Simulation summary

| Formula | System | Method | DOS near EF (about ±0.2 eV) [states/eV per atom] | Strain energy per atom [meV atom⁻¹] | Stress along the uniaxial loading direction (positive for tension) [GPa] |
|---|---|---|---|---|---|
| rhombohedral Bi | +3% [1-100] uniaxial strain | r²SCAN+rVV10 | 0.066 | 4.063 | 0.622 |